First-principles data

DFT-r2SCAN gives Al₃InSc₂N₆ (P-3m1, no. 164) (+1.6% biaxial strain in the (0001) plane, other dimensions held) an E_strained − E_unstrained of 8.981 meV/atom and a mean biaxial stress (tension positive) of 9.009 GPa.
optPBE-vdW gives Cu₂TeBr₆ (R-3, no. 148) (+2.4% uniaxial strain along [1-100], other dimensions held) an E_strained − E_unstrained of 1.544 meV/atom and a longitudinal stress in uniaxial tension (+) or compression (−) of 0.723 GPa.
r2SCAN+D3(BJ) gives MgCd₄S₄Se (R3m, no. 160) (+0.8% biaxial strain in the (11-20) plane) an E_strained − E_unstrained of 0.888 meV/atom and a mean biaxial stress (tension positive) of 0.711 GPa.
DFT-PBEsol gives SnCu₂MgSe₄ (I-4, no. 82) (+1.5% shear strain between [110] and [001]) an E_strained − E_unstrained of 0.471 meV/atom and a τ_shear of 0.434 GPa.